Calculated properties

A (001)-oriented surface of SrYBS4 [P2_1/m] (outermost layer Sr, subsurface S, from the bulk band edges) was studied in HSE, where its E_vac − E_CBM equals 1.03 eV.

Within r²SCAN, a (110)-oriented surface of CuGaTeS [Cc] (outermost layer Te, subsurface Ga, from the bulk band edges) is found to have an E_vac − E_CBM of 3.99 eV.